Ag₂PdPbO₄ (space group I4̄m2) was studied in SevenNet-l3i5 (machine-learned potential), where its ΔE_f equals -0.32 eV/atom. Ga₂AsSb (space group P3m1) was studied in PBE (remark: doubtful), where its c44 equals 26.58 GPa, its Poisson's ratio (Voigt–Reuss–Hill average) equals 0.236, its empirically estimated Vickers hardness equals 4.926 GPa, its speed of sound (longitudinal, polycrystalline) equals 4.263 km s⁻¹, its transverse acoustic velocity v_T in polycrystalline form equals 2.506 km s⁻¹ and its elastic Debye temperature θ_D equals 276.1 K. Within vdW-DF-C09, YPd₃N₂I₂ (space group Cc) (remark: doubtful: it includes the strain energy of another functional's geometry) is found to have a ΔE_f of -0.40 eV/atom. Cs₂Ge₂Cl₅Br (space group Cmmm) was studied in PET-OMAD-S (machine-learned potential), where its ΔE_f equals -1.37 eV/atom. Within GW (G0W0@PBE), In₂GeHfO₇ (space group Cm) is found to have a theoretical minimum vertical band gap of 3.868 eV. δ-WN was studied in r2SCAN, where its c13 equals 282.9 GPa, its c33 equals 730.7 GPa and its c44 equals 128.1 GPa. Within PBEsol, MgCdTe₂ (space group R3m) (+1.5% biaxial strain parallel to (0001)) is found to have a lowest zone-center optical phonon frequency (negative if imaginary) of 32.59 1/cm. Sc₃V₃Bi₂ (space group Amm2) was studied in PBE (remark: doubtful), where its density of states N(E) averaged over approximately E_F ± 0.2 eV equals 1.181 states/eV per atom. Within PET-OMAD-S (machine-learned potential), LiHg₂Al₂ (space group P4/nmm) is found to have an average volume per atom of 20.9 Å3/atom. Within PBEsol, BaB₆ (space group Pm3̄m) (+1.5% biaxial strain parallel to (111)) (remark: without LO-TO splitting) is found to have a highest phonon wavenumber at q = 0 (without LO–TO splitting) of 1094 1/cm. Within MACE-MPA-0 (machine-learned potential), ZnSiN₂ (space group P3m1) (at 9 GPa) (remark: without LO-TO splitting) is found to have a highest phonon wavenumber at q = 0 (without LO–TO splitting) of 1008 1/cm. Within SevenNet-l3i5 (machine-learned potential), MgSnO₂ (space group P4/nmm) is found to have a ΔE_f of -1.77 eV/atom. Zr₃Ta₃Ga₄ (space group Amm2) (-0.8% biaxial strain parallel to (001)) was studied in PET-OMat-S (machine-learned potential), where its strain energy equals 2.042 meV per atom and its average of the two in-plane principal stresses (tension taken as positive) equals -2.268 GPa. PbZn₃SeSTe₂ (space group Cm) was studied in LDA, where its harmonic mean of the directional hole effective masses equals 0.675 m_0. ScAlN₂ (space group P3m1) was studied in PBE, where its ΔE_f equals -1.65 eV/atom. Within PET-OMat-S (machine-learned potential), TaNb₂CO₂ (space group Cm) is found to have an average volume per atom of 11.5 Å3/atom.